Simulation summary

DFT-r2SCAN run on Fe4AuGeC2 [P-6m2, #187] finished: formation energy = 0.23 eV per atom
DFT-HSE06 run on FeTiO3 [Pnma, #62], at the lattice parameters of CdTiO3 finished: calculated band gap = 1.81 eV